compound, system, functional, metastable transition level above valence band (-1/-2) [eV], metastable transition level below conduction band (-1/-2) [eV]
m-HfO2, hafnium-site lutetium complexed with hafnium-site lanthanum, HSE06 hybrid DFT, 1.07, 4.62